formula & symmetry & method & range of the O 1s binding energies over the sites in HSE06 [eV] \\
\hline
GaTa$_{3}$O$_{9}$ (gallium tantalum oxide) & Pmc2$_{1}$ & HSE06, with a core hole & 1.63 \\
RbLiCeO$_{3}$ (rubidium lithium cerium oxide) & Cmcm & HSE06, with a core hole & 0.18 \\